Computed values

1. the aqueous cleavage of the Ta-O bond of TaO(OH)2-OTaO(OH)2 (a cluster model of Ta2O5) by acid hydrolysis with H3O⁺, 6 further explicit waters, etchant at 1 mol/L, hydrolysis: PBE0-D3(BJ)/SMD//B3LYP-D4 (remark: this method missed its lab check; includes the metal's uptake of water; the metal may hold too few waters; forms with a further bridge, which can be much lower, were left out) activation free energy ΔG‡ for breaking the Ta-O bond at 25 °C (referenced to infinitely separated reactants) -33.0 kJ mol⁻¹, ΔGPC relative to isolated reactants (T = 25 °C) -60.0 kJ mol⁻¹
2. Si–Br bond-breaking reaction of Si(SiH3)3–Br, a cluster model for Si following halogen-based etching, with OH⁻(aq), without additional explicit water molecules, etchant 1 mol L⁻¹, direct path (no adduct): ωB97M-V/C-PCM//B3LYP-D4 (remark: this method missed its lab check; no saddle was found, so a constrained structure stands in for it; with so few waters the separated reactants lie too high, so the etchant seems too reactive) Gibbs free energy of the transition state (Si–O formation, Si–Br cleavage) relative to the separated reactants at 25 °C 21.5 kJ mol⁻¹